Q: What does WC give for the (001) facet of Mg-Sc-Zn compound MgScZn₃ (space group Cmcm, #63) (6.5 Å thin film)?
A: The vacuum work function is 4.19 eV.

Q: What does DFT-HSE06 give for the GeSiC₂(100) surface (space group Ama2, #40) (10.6 Å thin film) (remark: doubtful: the cells may differ in a second way, such as a distortion that only some of them made, so their differences needn't come from the stated change)?
A: The calculated band gap is 0.00 eV.

Q: What does DFT-HSE06 give for the (112̄0) facet of Co-Ni-Cu compound CoNi₄Cu₃ (space group P3m1, #156) (4.9 Å thin film)?
A: The magnetic moment is 0.66 μB/atom.

Q: What does DFT-PBEsol give for Ga substituting for Au (Ga_Au) (12-fold site) in calcium gold germanide (CaAu₆Ge₂) (space group P4/mmm, #123) (site fraction 1/24)?
A: The ΔE_sub is -0.44 eV.

Task: estimate the HSEsol result for the (110) surface of UAs (space group Pm-3m) (14.6 Å film).
Answer: density of states N(E) averaged over approximately E_F ± 0.2 eV 0.362 states/eV per atom and near-E_F spin polarization 57.91 %

Task: estimate the rev-vdW-DF2 result for Cr2AlInSe6 (space group Cm).
Answer: heat of formation -0.55 eV atom⁻¹

Task: estimate the DFT-PBEsol result for lithium aluminum gallium oxide (Li₃AlGa₂O₆) (space group Cm, #8).
Answer: m_e* 0.34 mₑ

Task: estimate the DFT-PBEsol result for Ni substituting for Pd (site 1 of 4) in PtPd9Zn2 (space group P4/mmm) (1 in 36).
Answer: ΔE_sub 0.23 eV